Calculated properties

| Formula | Symmetry | Case | Functional | Remark | Result |
|---|---|---|---|---|---|
| CoNi$_3$Al$_2$ | P2/m | - | SevenNet-l3i5 (machine-learned potential) | - | atomic volume 12 Å3/atom |
| BaNiSn$_3$ | I4mm | - | DFT (r2SCAN) | - | atomic volume 26 Å3/atom |
| ordered TaW$_{0.5}$Mo$_{0.5}$P$_2$ | P3m1 | - | PBEsol+DMFT | - | maximum PM-phase persistent d-shell moment 0.101 μB; instantaneous d-shell moment (maximum over sites) 1.730 μB; quasi-particle mass in units of the bare band mass 1.027 |
| ZrTi$_2$PtO | I4/mcm | - | OFR2 | - | calculated bandgap energy 0.0 eV |
| SrAgI$_5$Br | P1 | - | PET-OMAD-S (machine-learned potential) | - | heat of formation -0.8 eV per atom |
| NaSe$_3$ | Imm2 | - | DFT (r2SCAN) | - | electronic DOS in a window of about ±0.2 eV centered on the Fermi energy 0.306 states/eV per atom; ⟨v$_F$⟩ 4.616 10⁵ m/s |
| BaMgSe$_2$ | R3m | - | DFT (PBEsol) | - | atomic volume 27 Å3/atom |
| ordered Ge$_{0.5}$Si$_{3.5}$C | R3m | biaxially strained by -1% in the (0001) plane | DFT (PBEsol) | - | electronic DOS in a window of about ±0.2 eV centered on the Fermi energy 0.136 states/eV per atom; energy difference ΔE with respect to the unstrained lattice 1.645 meV atom⁻¹; mean in-plane stress (negative in compression) -1.730 GPa |
| ordered Rb$_{0.5}$Na$_{0.5}$MgP | P4mm | - | SG4 | - | elastic stiffness coefficient c$_{13}$ 15.10 GPa; elastic stiffness coefficient c$_{33}$ 24.90 GPa; elastic stiffness coefficient c$_{44}$ 10.22 GPa; ν$_H$ 0.233; speed of sound (longitudinal, polycrystalline) 4.367 km s⁻¹; speed of sound (shear waves, polycrystal) 2.577 km s⁻¹ |
| SrMgNI | P$\bar{3}$m1 | - | TM | - | electron band mass 0.21 m0 |
| VW | Amm2 | on the lattice of TiW | HSEsol | - | calculated bandgap energy 0.0 eV |
| MoAg$_8$ | I4/mmm | - | DFT-LDA | doubtful: it includes the strain energy of another functional's geometry | heat of formation 0.4 eV per atom |
| ordered Mg$_{0.8}$Zn$_{0.2}$O | C2/m | - | SG4 | - | atomic volume 9 Å3/atom |
| Re3S5Te | Cm | - | revTPSS | doubtful: it includes the strain energy of another functional's geometry | heat of formation -0.2 eV per atom |
| Ga$_2$InN$_2$Sb | Cm | - | DFT-LDA | - | electronic DOS in a window of about ±0.2 eV centered on the Fermi energy 0.247 states/eV per atom |
| Cu$_2$SiS$_3$ | Imm2 | biaxially strained by -0.75% in the (010) plane | DFT-LDA | - | atomic volume 17 Å3/atom |